Simulation summary

At the r²SCAN+rVV10 level, hexagonal BaAgBi (P6₃/mmc, No. 194) shows a modulus of rigidity (G) of 26 GPa and a tensile modulus of 65 GPa. According to r²SCAN+rVV10, tetragonal KCr₂P₂ (I4/mmm, No. 139) has a modulus of rigidity (G) of 28 GPa and a tensile modulus of 70 GPa.